Relaxed structures from a DFT study of one triplet O2 molecule in amorphous HfAl2O5

They can include metastable forms, forms that only their symmetry keeps from distorting, and reference structures, such as a clean host or a free molecule. Many lattices were held, and may come from another functional. Learned potentials proposed many of the starting structures, and made any amorphous part.

A cell of the film with one added O2 (28 Al, 14 Hf and 72 O atoms, net moment 2 μB), relaxed in r2SCAN+rVV10:
114
Lattice="10.7023 0.4296 -0.0878 0.433 10.5513 0.0569 -0.091 0.0595 11.0292" pbc="T T T"
Al 9.419 4.678 0.136
O 1.221 8.859 0.065
O 2.144 4.585 0.245
O 7.169 6.795 0.237
Al 3.669 5.788 0.346
O 5.499 1.996 0.524
O 0.178 1.028 0.642
O 7.828 4.121 0.626
O 4.483 7.518 0.643
O 9.985 6.254 0.732
Al 4.024 1.149 1.155
O 2.611 2.159 1.209
O 9.906 9.587 1.248
Al 6.111 7.744 1.266
O 6.88 9.396 1.261
O 0.2 3.548 1.422
O 1.232 7.006 1.695
O 2.974 9.625 1.737
Al 10.529 2.399 2.06
Al 7.335 3.258 2.092
O 3.64 5.313 2.082
Al 8.417 9.3 2.143
Hf 2.191 3.84 2.346
Hf 1.13 8.952 2.268
O 8.878 2.413 2.59
O 8.539 7.593 2.621
O 4.38 0.449 2.698
Hf 10.4 6.611 2.718
O 6.569 4.7 2.858
O 5.97 7.182 2.953
O 6.516 2.006 3.114
Al 4.85 4.825 3.229
Al 7.507 6.257 3.26
O 1.063 2.32 3.423
Al 3.763 9.634 3.392
O 4.039 3.218 3.459
O 8.608 10.371 3.489
O 9.081 5.305 3.584
O 0.56 10.428 3.702
Al 4.945 1.694 3.826
O 1.242 5.102 3.75
O 2.463 8.399 3.802
O 10.732 8.333 3.875
Al 8.045 1.577 4.009
Al 1.162 1.008 4.533
O 2.7 0.236 4.63
O 4.861 8.895 4.618
Al 9.984 9.952 4.614
O 4.632 5.683 4.765
Al 5.558 7.283 4.815
O 7.856 3.047 5.019
O 7.3 6.505 5.046
Al 1.6 8.074 5.285
O 9.027 0.876 5.434
O 5.046 0.957 5.405
Hf 8.645 4.702 5.477
Al 1.411 4.903 5.488
O 8.402 8.83 5.452
O 7.29 9.364 5.473
Al 4.305 10.057 5.903
O 2.717 3.812 6.038
O 10.686 4.564 6.051
O 10.879 9.309 6.141
O 0.809 1.335 6.245
O 1.671 6.531 6.19
Hf 4.636 4.737 6.582
O 2.769 8.917 6.558
O 5.52 7.26 6.678
O 6.807 4.83 6.81
Al 2.004 2.503 6.999
O 9.08 6.187 7.018
Al 5.543 1.083 7.145
Al 8.944 1.54 7.053
O 5.211 2.927 7.093
Al 7.203 6.584 7.115
O 5.454 9.873 7.265
O 2.972 1.025 7.432
O 7.248 1.453 7.43
O 8.84 3.333 7.444
Al 6.965 3.247 7.699
Hf 9.975 8.005 7.678
Hf 1.576 10.26 7.68
O 7.98 8.171 7.787
O 3.659 5.476 8.062
Hf 2.619 7.123 8.108
Hf 10.146 4.713 8.228
Al 5.655 8.371 8.228
O 9.953 0.676 8.283
O 1.205 3.135 8.421
O 1.062 8.455 8.562
O 0.481 6.072 8.73
O 6.45 6.609 8.85
O 3.976 8.428 8.915
O 5.261 1.163 8.986
Al 3.498 0.948 9.189
O 6.507 3.695 9.331
O 1.858 0.166 9.502
O 8.64 5.639 9.618
Al 7.794 7.585 9.716
O 9.531 8.389 9.75
O 6.616 9.038 9.657
O 3.355 2.62 9.786
O 10.176 3.723 9.993
Al 5.023 3.184 10.181
O 2.507 6.892 10.245
Al 6.747 5.281 10.271
O 8.053 0.816 10.532
Hf 10.305 10.733 10.476
Hf 1.414 2.862 10.569
Hf 6.649 10.772 10.608
Hf 0.479 6.964 10.722
O 4.962 4.888 10.799
Hf 3.163 8.939 10.8
O 4.434 10.582 10.874

A cell of the film with one added O2 (28 Al, 14 Hf and 72 O atoms, net moment 2 μB), relaxed in r2SCAN+rVV10:
114
Lattice="10.7023 0.4296 -0.0878 0.433 10.5513 0.0569 -0.091 0.0595 11.0292" pbc="T T T"
O 6.915 6.726 0.055
O 4.68 10.47 0.166
O 2.018 4.613 0.325
Al 9.414 4.614 0.324
Al 3.623 5.728 0.45
O 0.302 1.132 0.63
O 9.966 6.264 0.655
O 5.612 2.136 0.778
O 7.786 4.095 0.76
O 4.368 7.439 0.803
O 9.809 9.514 1.162
Al 4.041 1.26 1.264
O 2.642 2.295 1.321
Al 6.029 7.649 1.273
O 6.83 9.261 1.339
O 10.751 3.984 1.559
O 1.193 7.027 1.664
O 2.863 9.696 1.768
Al 7.156 2.989 2.046
Al 8.397 9.125 2.144
Al 10.535 2.239 2.21
O 3.658 5.071 2.168
Hf 1.002 8.986 2.267
O 8.779 2.17 2.404
Hf 1.987 3.887 2.416
O 8.404 7.387 2.433
Hf 10.353 6.624 2.676
O 4.134 0.721 2.911
O 5.903 6.889 2.879
O 6.621 4.505 2.975
Al 7.505 6.082 3.234
O 0.097 0.18 3.316
Al 4.931 4.936 3.35
O 6.577 1.867 3.361
Al 3.565 9.796 3.43
O 1.115 2.411 3.587
O 8.471 10.067 3.569
O 9.11 5.337 3.718
O 10.509 8.368 3.707
O 1.181 5.225 3.814
O 2.306 8.458 3.802
Al 8.18 1.318 3.928
Al 5.019 1.681 4.09
O 4.433 3.376 4.214
O 4.809 8.932 4.296
Al 1.041 0.99 4.606
Al 5.546 7.395 4.663
O 4.563 5.913 4.822
Al 9.611 9.478 4.88
O 8.613 2.839 4.987
O 7.223 6.552 4.968
O 2.95 10.658 4.974
O 8.868 0.532 5.44
Al 1.857 8.156 5.425
O 5.169 0.673 5.513
Al 1.262 4.998 5.539
Hf 8.587 4.7 5.578
Al 4.556 9.725 5.939
O 2.484 3.834 6.034
O 8.876 8.373 6.055
O 0.485 9.053 6.14
Hf 4.505 4.368 6.219
O 10.684 4.53 6.232
O 0.354 1.401 6.25
O 1.374 6.625 6.274
O 6.671 4.542 6.428
O 5.846 8.226 6.361
Al 9.009 1.895 6.515
Al 7.526 7.301 6.557
O 3.092 8.651 6.65
Al 1.5 2.692 6.979
O 9.041 6.214 7.075
Al 5.661 1.107 7.18
O 7.318 1.674 7.224
O 5.048 2.778 7.262
O 2.549 1.313 7.431
Hf 10.353 7.897 7.439
O 8.786 3.473 7.487
O 7.689 9.857 7.521
O 3.9 5.572 7.645
Al 6.905 3.332 7.718
O 5.036 10.223 7.713
Hf 1.591 10.297 7.659
O 8.801 10.025 8.011
Hf 2.827 7.064 8.219
O 6.949 7.196 8.222
Al 5.743 8.566 8.269
Hf 10.021 4.776 8.408
O 1.186 8.392 8.5
O 10.321 0.834 8.575
O 1.115 3.265 8.574
O 0.572 5.974 8.77
Al 3.594 0.959 8.865
O 4.257 8.127 9.097
O 5.393 1.307 9.221
O 6.48 3.731 9.351
O 9.495 8.136 9.448
O 2.734 10.375 9.411
O 8.455 5.554 9.715
Al 7.863 7.381 9.728
O 6.802 9.087 9.689
O 3.331 2.461 9.881
O 10.122 3.728 10.141
Al 5.025 3.043 10.168
O 2.515 6.864 10.292
Al 6.742 5.057 10.525
Hf 10.287 10.908 10.542
O 8.013 0.937 10.642
Hf 1.408 2.871 10.613
Hf 0.484 7.015 10.663
O 4.889 4.793 10.823
Hf 6.659 10.711 10.775
Hf 3.204 8.992 10.885
O 1.096 8.997 11.041

A cell of the film with one added O2 (28 Al, 14 Hf and 72 O atoms, net moment 2 μB), relaxed in r2SCAN+rVV10:
114
Lattice="10.7023 0.4296 -0.0878 0.433 10.5513 0.0569 -0.091 0.0595 11.0292" pbc="T T T"
Al 9.349 4.762 0.313
O 4.767 10.398 0.327
O 1.943 4.537 0.357
Al 3.575 5.691 0.48
O 9.877 6.433 0.546
O 7.722 4.206 0.744
O 5.582 2.216 0.861
O 4.341 7.411 0.869
O 10.588 0.855 1.107
O 9.828 9.206 1.079
O 0.093 1.644 1.218
Al 4.005 1.255 1.275
O 2.516 2.195 1.262
Al 6.019 7.617 1.302
O 6.878 9.187 1.332
O 1.249 6.967 1.675
O 10.503 4.439 1.839
O 2.792 9.739 1.794
Al 7.035 3.019 1.988
Al 8.437 9.003 2.139
O 3.605 4.982 2.199
Hf 1.89 3.844 2.331
Hf 0.968 8.939 2.319
O 8.706 2.385 2.404
O 8.387 7.265 2.476
Hf 10.371 6.58 2.603
O 4.087 0.741 2.917
O 5.899 6.865 2.921
O 6.559 4.483 2.996
Al 9.811 3.48 3.272
Al 7.476 6.011 3.289
O 6.566 1.862 3.35
Al 4.872 4.897 3.399
Al 3.533 9.795 3.439
O 8.542 10.084 3.461
O 0.815 2.449 3.726
O 10.477 8.253 3.729
O 11.084 10.782 3.681
O 1.186 5.185 3.83
O 9.102 5.199 3.755
O 2.335 8.389 3.801
Al 8.179 1.315 3.853
Al 5.008 1.671 4.055
O 4.439 3.341 4.274
O 4.797 8.908 4.272
Al 0.912 0.919 4.668
Al 5.548 7.378 4.684
O 8.9 2.938 4.785
Al 9.778 9.631 4.803
O 2.484 0.131 4.887
O 4.602 5.867 4.894
O 7.265 6.502 5.028
O 5.213 0.605 5.407
O 8.717 0.616 5.412
Al 1.94 8.207 5.46
Al 1.285 5.063 5.563
Hf 8.559 4.662 5.719
Al 4.591 9.69 5.914
O 2.49 3.855 6.03
O 8.901 8.616 6.135
O 0.574 9.099 6.145
Hf 4.506 4.288 6.269
O 10.712 4.537 6.254
O 1.421 6.673 6.317
O 5.93 8.283 6.322
O 0.308 1.353 6.393
O 6.685 4.337 6.445
Al 7.634 7.439 6.511
O 3.233 8.61 6.638
Al 9.083 1.501 6.863
Al 1.437 2.741 6.93
Al 5.756 1.023 7
O 9.107 6.287 6.998
O 5.05 2.62 7.278
O 7.349 1.478 7.42
Hf 10.401 8.087 7.429
O 2.509 1.381 7.465
O 8.819 3.366 7.519
O 3.942 5.521 7.68
O 5.158 10.265 7.675
Al 6.946 3.182 7.795
Hf 1.544 10.429 7.952
O 10.115 10.75 8.102
Hf 2.964 7.106 8.217
O 7.075 7.296 8.179
Al 5.845 8.623 8.25
Hf 10.023 4.849 8.416
O 1.138 3.423 8.512
O 1.314 8.442 8.541
Al 3.734 1.045 8.741
O 0.452 6.076 8.8
O 4.429 8.057 9.118
O 6.464 3.764 9.35
O 3.089 10.275 9.34
O 5.417 1.336 9.401
O 9.549 8.403 9.464
O 6.958 9.223 9.584
O 0.49 0.91 9.708
O 8.436 5.62 9.668
Al 7.923 7.492 9.725
O 3.37 2.513 9.822
Al 5.042 3.061 10.216
O 10.196 3.883 10.235
Hf 10.133 10.482 10.181
O 2.565 6.814 10.268
Hf 1.412 2.709 10.379
Al 6.698 5.142 10.476
O 8.12 0.874 10.716
Hf 0.542 7.031 10.678
O 4.876 4.816 10.842
Hf 6.714 10.71 10.828
Hf 3.268 9.005 10.925
O 6.792 6.871 11.008
O 1.161 8.99 11.034

A cell of the film with one added O2 (28 Al, 14 Hf and 72 O atoms, net moment 2 μB), relaxed in r2SCAN+rVV10:
114
Lattice="10.7023 0.4296 -0.0878 0.433 10.5513 0.0569 -0.091 0.0595 11.0292" pbc="T T T"
O 4.761 10.451 0.234
O 2.026 4.627 0.323
Al 9.41 4.652 0.3
Al 3.624 5.735 0.433
O 0.261 1.129 0.547
O 9.972 6.291 0.646
O 7.779 4.135 0.732
O 5.592 2.238 0.808
O 4.382 7.447 0.791
O 7.116 8.996 0.922
O 9.894 9.453 1.058
Al 6.069 7.577 1.19
Al 4.064 1.285 1.298
O 2.628 2.291 1.275
O 10.757 4 1.537
O 1.208 7.031 1.667
O 2.878 9.72 1.773
Al 7.138 3.049 2.044
Al 8.497 9.075 2.035
Al 10.52 2.246 2.151
O 3.672 5.084 2.157
Hf 1.017 8.994 2.241
O 6.537 10.751 2.232
O 8.761 2.223 2.407
Hf 2.004 3.88 2.398
O 8.458 7.371 2.45
Hf 10.385 6.596 2.689
O 5.946 6.986 2.869
O 3.942 0.895 3.014
O 6.608 4.573 2.96
O 6.395 9.889 3.114
O 0.116 0.207 3.257
Al 7.522 6.118 3.267
Al 4.921 4.974 3.36
O 6.59 2.002 3.492
Al 3.483 9.862 3.468
O 8.667 10.087 3.451
O 1.1 2.433 3.567
O 9.112 5.323 3.739
O 1.218 5.213 3.823
O 10.516 8.307 3.767
O 2.26 8.492 3.799
Al 8.232 1.369 3.954
Al 4.981 1.772 4.15
O 4.412 3.452 4.243
O 4.664 8.92 4.344
Al 0.995 1.023 4.59
Al 5.551 7.447 4.661
O 4.596 5.953 4.834
Al 9.608 9.465 4.905
O 7.237 6.625 4.979
O 2.87 10.661 5.04
O 8.68 2.797 5.067
O 8.863 0.518 5.43
Al 1.845 8.148 5.419
O 5.154 0.668 5.494
Hf 8.622 4.652 5.591
Al 1.295 5.011 5.551
Al 4.502 9.761 5.95
O 2.52 3.863 6.07
O 0.48 9.042 6.136
O 0.356 1.401 6.247
Hf 4.549 4.401 6.242
O 10.72 4.521 6.243
O 1.405 6.627 6.294
O 5.86 8.302 6.34
O 8.792 8.571 6.255
O 6.714 4.501 6.417
Al 7.543 7.337 6.571
Al 9.069 1.741 6.679
O 3.064 8.675 6.67
Al 1.483 2.718 6.956
O 9.078 6.253 7.027
Al 5.679 1.061 7.168
O 5.107 2.747 7.195
O 7.354 1.506 7.344
O 2.541 1.342 7.401
O 8.796 3.427 7.525
Hf 10.349 7.946 7.465
Hf 1.611 10.301 7.601
Al 6.941 3.247 7.704
O 3.938 5.61 7.661
O 4.998 10.252 7.7
Hf 2.828 7.079 8.234
O 6.883 7.132 8.189
Al 5.733 8.575 8.193
O 10.117 0.748 8.344
Hf 10.024 4.79 8.395
O 1.204 8.429 8.51
O 1.096 3.248 8.565
Al 3.57 1.023 8.83
O 0.564 6.003 8.794
O 4.267 8.176 9.096
O 5.35 1.331 9.232
O 6.478 3.709 9.318
O 9.495 8.238 9.402
O 6.94 9.224 9.362
O 2.702 10.45 9.421
Al 7.857 7.433 9.645
O 8.488 5.587 9.67
O 3.32 2.516 9.846
O 10.119 3.754 10.13
Al 5.014 3.068 10.179
O 2.519 6.885 10.293
Al 6.751 5.055 10.443
Hf 10.297 10.869 10.427
Hf 1.403 2.889 10.598
O 8.055 0.92 10.67
Hf 0.48 7.053 10.668
Hf 6.709 10.68 10.657
O 4.885 4.82 10.779
O 6.788 6.766 10.94
Hf 3.24 9.023 10.88
O 1.155 9.019 11.025

A cell of the film with one added O2 (28 Al, 14 Hf and 72 O atoms, net moment 2 μB), relaxed in r2SCAN+rVV10:
114
Lattice="10.7023 0.4296 -0.0878 0.433 10.5513 0.0569 -0.091 0.0595 11.0292" pbc="T T T"
O 4.723 10.472 0.188
O 1.993 4.629 0.331
Al 9.392 4.628 0.325
Al 3.597 5.73 0.432
O 0.209 1.106 0.552
O 9.946 6.268 0.68
O 5.438 2.354 0.825
O 7.765 4.09 0.751
O 4.334 7.438 0.808
O 6.932 9.028 1.097
O 9.806 9.548 1.125
Al 4.008 1.309 1.247
Al 6.014 7.541 1.215
O 2.546 2.264 1.305
O 7.093 0.773 1.507
O 10.749 3.974 1.541
O 1.175 7.024 1.688
O 2.85 9.724 1.759
Al 7.159 3.027 2.096
O 3.662 5.07 2.148
Al 8.405 9.11 2.105
Al 10.533 2.231 2.178
O 6.239 0.297 2.349
Hf 0.989 8.997 2.251
Hf 1.99 3.886 2.415
O 8.797 2.263 2.537
O 8.437 7.383 2.483
Hf 10.36 6.608 2.715
O 4.027 0.844 2.949
O 5.906 6.876 2.864
O 6.624 4.531 3.008
O 0.114 0.193 3.278
Al 4.926 4.99 3.346
Al 7.521 6.092 3.278
Al 3.542 9.823 3.427
O 6.597 2.02 3.605
O 1.111 2.426 3.584
O 8.531 10.035 3.59
O 1.196 5.209 3.839
O 9.11 5.311 3.756
O 10.521 8.33 3.787
O 2.31 8.465 3.784
Al 8.243 1.359 4.058
Al 4.951 1.759 4.156
O 4.383 3.446 4.223
O 4.824 8.971 4.257
Al 1.036 1.003 4.588
Al 5.563 7.436 4.654
O 4.583 5.954 4.837
O 7.236 6.632 4.977
Al 9.584 9.442 4.958
O 2.93 10.651 4.985
O 8.685 2.771 5.149
Al 1.839 8.115 5.394
O 8.916 0.501 5.491
O 5.136 0.674 5.511
Hf 8.624 4.63 5.61
Al 1.285 4.984 5.567
Al 4.545 9.732 5.928
O 2.518 3.847 6.086
O 0.487 9.005 6.14
O 0.42 1.38 6.239
Hf 4.549 4.398 6.234
O 10.708 4.505 6.261
O 1.405 6.605 6.299
O 8.778 8.558 6.31
O 6.715 4.502 6.432
O 5.832 8.265 6.351
Al 7.533 7.307 6.587
O 3.073 8.661 6.631
Al 9.074 1.695 6.777
Al 1.515 2.682 6.978
O 9.069 6.233 7.043
Al 5.647 1.064 7.186
O 5.099 2.757 7.204
O 2.583 1.311 7.419
O 7.327 1.492 7.35
Hf 10.353 7.925 7.482
O 8.781 3.406 7.573
Hf 1.633 10.278 7.577
Al 6.927 3.236 7.721
O 3.938 5.6 7.659
O 5.023 10.212 7.717
Hf 2.817 7.059 8.227
O 6.869 7.096 8.2
Al 5.719 8.537 8.212
O 10.119 0.744 8.284
Hf 10.016 4.766 8.403
O 1.207 8.422 8.508
O 1.075 3.204 8.577
O 0.569 5.977 8.794
Al 3.552 0.989 8.892
O 4.238 8.165 9.101
O 5.328 1.333 9.24
O 6.454 3.702 9.334
O 9.499 8.204 9.427
O 2.646 10.438 9.436
O 6.916 9.113 9.454
O 8.474 5.568 9.692
Al 7.85 7.392 9.66
O 3.281 2.5 9.876
O 10.098 3.747 10.143
Al 4.966 3.099 10.182
O 8.056 0.894 10.306
O 2.504 6.869 10.288
Hf 10.294 10.837 10.385
Al 6.736 5.041 10.464
Hf 1.36 2.874 10.623
Hf 6.711 10.66 10.623
O 4.857 4.864 10.741
Hf 0.476 6.99 10.684
Hf 3.206 9.008 10.883
O 6.8 6.752 10.992
O 1.106 8.964 11.048

A cell of the film (28 Al, 14 Hf and 70 O atoms), relaxed in r2SCAN+rVV10:
112
Lattice="10.7023 0.4296 -0.0878 0.433 10.5513 0.0569 -0.091 0.0595 11.0292" pbc="T T T"
O 1.147 8.871 0.052
Al 9.464 4.647 0.196
O 7.055 6.722 0.238
O 2.137 4.567 0.251
Al 3.67 5.774 0.333
O 5.489 1.984 0.523
O 0.178 1.081 0.663
O 7.874 4.061 0.72
O 9.972 6.275 0.695
O 4.448 7.523 0.653
Al 4.019 1.145 1.139
O 2.602 2.152 1.205
Al 6.063 7.733 1.282
O 6.876 9.361 1.254
O 9.848 9.656 1.29
O 0.142 3.591 1.504
O 1.208 7.007 1.672
O 2.924 9.629 1.725
Al 10.518 2.409 2.106
O 3.642 5.305 2.07
Al 7.363 3.213 2.194
Al 8.383 9.268 2.207
Hf 1.087 8.933 2.274
Hf 2.2 3.832 2.356
O 8.53 7.538 2.559
O 4.354 0.451 2.685
O 8.875 2.304 2.651
Hf 10.405 6.57 2.702
O 6.574 4.672 2.892
O 5.954 7.143 2.942
O 6.511 1.953 3.152
Al 4.848 4.822 3.224
Al 7.509 6.241 3.266
O 1.074 2.301 3.436
O 4.031 3.214 3.44
Al 3.738 9.641 3.378
O 9.076 5.289 3.607
O 8.499 10.21 3.672
O 0.525 10.405 3.725
Al 4.914 1.686 3.825
O 1.257 5.095 3.758
O 2.454 8.393 3.791
O 10.699 8.295 3.867
Al 8.009 1.499 4.09
Al 1.144 0.986 4.548
O 2.69 0.227 4.63
O 4.888 8.933 4.571
O 4.623 5.686 4.742
Al 9.973 9.916 4.659
Al 5.531 7.307 4.777
O 7.873 3.036 5.02
O 7.317 6.579 5.022
Al 1.633 8.077 5.293
O 5.023 0.997 5.416
O 9.023 0.844 5.485
Hf 8.651 4.688 5.512
Al 1.425 4.908 5.501
Al 4.337 10.063 5.883
O 2.731 3.83 6.058
O 10.687 4.595 6.07
O 10.915 9.314 6.112
O 1.696 6.538 6.196
O 0.812 1.337 6.255
Hf 4.676 4.811 6.594
O 5.439 7.264 6.614
O 2.79 8.924 6.564
O 6.827 4.891 6.79
Al 7.264 6.767 6.912
Al 2.017 2.51 7.002
Al 5.545 1.116 7.145
Al 8.934 1.531 7.092
O 5.222 2.981 7.112
O 9.067 6.184 7.095
O 8.144 8.449 7.057
O 5.46 9.906 7.261
O 2.966 1.028 7.448
O 7.239 1.495 7.446
O 8.848 3.341 7.445
Hf 9.948 8.03 7.583
Al 6.973 3.297 7.694
Hf 1.582 10.263 7.692
O 3.691 5.495 8.103
Hf 2.648 7.141 8.105
Al 5.688 8.411 8.196
O 9.964 0.693 8.321
Hf 10.147 4.721 8.259
O 1.196 3.12 8.424
O 6.66 6.864 8.628
O 1.074 8.45 8.56
O 0.503 6.029 8.754
O 4.017 8.433 8.938
O 5.264 1.192 9.002
Al 3.505 0.924 9.188
O 6.536 3.673 9.355
O 1.862 0.16 9.522
O 9.438 8.284 9.633
O 6.763 9.073 9.586
O 8.56 5.561 9.713
O 3.348 2.601 9.777
Al 7.79 7.493 9.837
O 10.196 3.72 10.022
Al 5.024 3.134 10.145
O 2.5 6.9 10.25
Al 6.821 5.109 10.443
Hf 10.289 10.814 10.515
O 8.038 0.889 10.557
Hf 1.435 2.853 10.556
Hf 6.665 10.76 10.605
Hf 0.458 6.972 10.661
O 4.975 4.848 10.802
Hf 3.12 8.94 10.798
O 4.445 10.554 10.871

A cell of the film with one added O2 (28 Al, 14 Hf and 72 O atoms, net moment 2 μB), relaxed in r2SCAN+rVV10:
114
Lattice="10.7325 -0.2375 -0.228 -0.2311 10.6139 0.0199 -0.227 0.023 10.953" pbc="T T T"
Al 9.066 7.045 -0.059
O 4.543 4.713 0.062
Al 5.693 3.422 0.188
O 9.472 -0.058 0.336
Hf 8.895 2.082 0.363
O -0.079 8.456 0.495
O 5.771 9.765 0.497
Hf 0.472 5.08 0.606
O 2.035 6.263 0.589
Al 6.326 8.092 0.68
O 0.327 2.477 0.913
O 7.266 3.562 1.004
O 8.032 8.102 1.073
O 5.096 2.069 1.237
O 9.583 5.904 1.306
Al 6.131 0.62 1.444
O 5.04 7.182 1.478
O 2.437 8.842 1.516
Al 8.125 4.948 1.666
Hf 9.829 9.235 1.726
O 7.797 1.155 1.917
O 3.203 9.736 1.895
Al 1.159 1.792 2.284
O 0.823 0.08 2.38
O 1.09 4.547 2.567
O 7.061 5.993 2.632
O 9.044 3.661 2.683
O 2.773 1.553 2.98
O 5.448 0.401 3.101
Al 4.509 2.199 3.06
Al 7.816 2.431 3.113
Al 5.23 6.574 3.178
O 4.104 4.051 3.267
Al 2.587 4.941 3.53
O 3.404 6.541 3.515
O 9.062 8.539 3.457
Al 7.723 7.379 3.56
O 0.112 2.179 3.737
O 6.268 2.898 3.678
O 6.113 8.19 3.669
Al -0.087 3.938 3.79
O 1.165 8.592 3.76
Al 5.211 9.624 4.18
Hf 1.869 10.477 4.174
O 3.517 9.24 4.463
O 8.282 1.497 4.568
Al 2.549 7.632 4.686
Al 9.956 1.065 4.783
Al 5.282 4.054 4.758
O 5.628 5.827 4.814
O 1.843 3.997 4.913
O 1.125 6.472 4.856
O 8.6 6.615 4.882
O 4.481 2.234 5.014
Hf 10.417 7.87 4.974
O -0.07 10.425 5.035
O 10.025 4.159 5.154
Hf 6.445 1.697 5.709
O 5.918 10.217 5.71
O 2.228 0.98 5.895
O 6.922 3.769 5.918
Al 0.76 5.239 6.053
Hf 8.456 5.063 6.16
O 3.467 7.074 6.234
O 4.309 4.343 6.347
O 1.471 8.794 6.324
Hf 2.798 2.879 6.407
O 10.204 1.375 6.488
Al 5.012 6.194 6.498
O 9.62 8.848 6.615
O 10.428 6.252 6.655
O 6.205 7.545 7.065
Hf 0.775 0.002 7.167
Al 5.842 9.223 7.16
O 5.284 2.01 7.344
O 1.557 4.383 7.317
O 7.676 1.391 7.525
Al 9.229 2.174 7.702
O 9.072 3.885 7.821
O 8.171 6.147 7.89
Hf 2.673 8.049 7.873
O 4.303 9.13 7.938
Al 5.117 3.745 8.035
O 5.596 5.449 8.083
Hf 9.828 7.538 8.137
O 1.471 1.803 8.302
O 2.099 10.129 8.47
O 3.454 3.199 8.557
O 6.433 10.013 8.647
Al 6.177 1.392 8.829
Al 6.64 6.757 8.792
O 10.302 9.778 8.823
Al 2.309 4.545 8.869
O 3.001 6.174 8.902
O 0.974 7.903 8.995
Al 2.963 1.136 9.121
O 9.741 1.596 9.312
Al 8.672 4.922 9.258
O 8.288 8.211 9.417
Hf 8.368 10.283 9.427
O 4.603 0.675 9.538
O 5.996 3.127 9.465
Al 4.776 9.502 9.703
O 9.994 6.073 9.758
O 5.545 7.711 9.95
Al 0.713 2.195 10.063
O 1.214 3.937 10.095
O 7.325 1.158 10.213
O 3.16 8.644 10.204
O 7.471 5.904 10.275
Hf 1.223 9.419 10.319
O 1.867 0.871 10.606
O 9.205 3.86 10.562
Hf 3.626 6.546 10.86

A cell of the film with one added O2 (28 Al, 14 Hf and 72 O atoms, net moment 2 μB), relaxed in r2SCAN+rVV10:
114
Lattice="10.7325 -0.2375 -0.228 -0.2311 10.6139 0.0199 -0.227 0.023 10.953" pbc="T T T"
O 9.326 3.954 -0.116
O 9.475 0.033 0.01
Hf 3.815 6.571 0.052
Al 9.076 7.232 0.081
Hf 8.848 2.033 0.398
O 4.506 4.776 0.38
O 10.525 8.452 0.423
O 5.644 9.789 0.433
Al 5.56 3.404 0.456
Al 6.255 8.178 0.745
Hf 0.437 5.342 0.772
O 1.994 6.492 0.779
Al 4.686 0.303 1.024
O 2.867 10.027 1.146
O 0.248 2.479 1.153
O 7.194 3.312 1.214
O 7.94 8.182 1.232
O 4.809 2.037 1.294
Al 8.122 4.882 1.5
O 9.546 6.045 1.463
O 4.984 7.305 1.582
Hf 9.51 9.695 1.746
O 8.584 0.983 2.145
O 0.781 0.098 2.407
Al 1.071 1.824 2.548
O 1.092 4.596 2.644
O 7.032 5.908 2.555
O 9.001 3.744 2.762
O 4.906 0.171 2.958
O 2.748 1.635 2.976
Al 7.929 2.329 3.129
Hf 2.464 10.072 3.106
Al 4.525 2.128 3.172
Al 5.329 6.577 3.232
Al 7.924 7.334 3.28
O 4.234 3.957 3.366
O 9.196 8.592 3.409
Al 2.682 4.822 3.505
Al 10.559 3.821 3.616
O 3.459 6.389 3.553
O 6.336 8.168 3.609
O 6.296 2.51 3.729
O 1.365 8.61 3.849
O 0.16 2.324 3.951
Al 5.349 9.526 4.087
O 3.767 8.846 4.305
O 8.392 1.55 4.716
Al 2.614 7.491 4.718
Al 5.404 4.02 4.84
O 8.688 6.609 4.757
Al 10.067 1.125 4.939
O 5.666 5.828 4.899
O 1.068 6.536 4.948
O 1.92 4.104 4.968
O 2.657 0.398 5.161
O 4.515 2.25 5.186
Hf -0.286 8.22 5.193
O -0.069 10.448 5.222
O 10.029 4.203 5.262
O 5.923 10.235 5.635
O 7.002 3.774 5.842
Hf 6.637 1.688 5.854
O 3.258 10.515 5.965
Al 0.741 5.301 6.141
Hf 8.467 5.206 6.184
Hf 2.894 3.051 6.366
O 3.409 7 6.36
O 4.414 4.375 6.501
O 10.47 1.533 6.604
Al 5.021 6.207 6.593
O 1.319 8.706 6.586
O 9.459 8.799 6.644
O 10.374 6.228 6.792
O 6.172 7.579 7.129
Al 5.75 9.249 7.117
Hf 0.485 10.5 7.253
O 8.012 1.171 7.444
O 2.18 1.47 7.352
O 1.528 4.388 7.395
O 5.53 2.099 7.54
Al 9.361 2.281 7.721
O 8.938 3.938 7.926
O 4.207 9.135 7.91
O 8.159 6.205 8
Hf 2.584 7.99 8.041
Al 5.099 3.792 8.233
O 5.643 5.473 8.22
Hf 9.812 7.593 8.217
O 2.019 10.088 8.637
O 6.259 10.103 8.621
O 3.382 3.189 8.65
O 10.256 9.808 8.784
Al 6.671 6.827 8.891
Al 2.916 1.195 8.956
Al 2.247 4.548 8.961
O 2.982 6.122 9.048
Al 5.956 1.411 9.114
O 0.915 7.92 9.24
Hf 8.293 10.398 9.155
O 9.852 1.817 9.341
Al 8.656 4.981 9.389
O 8.193 8.284 9.457
O 5.77 3.128 9.74
Al 4.731 9.404 9.654
O 4.431 0.641 9.76
O 9.938 6.164 9.903
O 5.534 7.71 10.011
O 7.35 1.228 10.111
O 1.138 4.093 10.244
O 3.154 8.544 10.167
O 1.754 1.179 10.307
Al 0.591 2.426 10.458
O 7.467 5.936 10.468
Hf 1.243 9.516 10.497
